Calculated properties

- monoclinic HfO2, Ni incorporated on the Hf sublattice, total magnetization (μB): 2 for q = 0, 1 for q = -1: DD-r2SCAN (remark: the spin is unsure; a lower electronic state was found; the carrier changes its orbital on the way; the host also self-traps holes; such barriers missed their lab check, and real ones can be far lower) Marcus barrier for valence-band hole capture by the -1 charge state 0.01 eV